Q: What does r2SCAN give for HfZr$_{6}$In (Amm2, No. 38) (+0.8% uniaxial strain along [001])?
A: The density of states N(E) averaged over approximately E$_{F}$ ± 0.4 eV is 1.161 states/eV per atom, the energy difference ΔE with respect to the unstrained lattice is 0.545 meV/atom and the uniaxial stress (+ tensile, − compressive) is 0.841 GPa.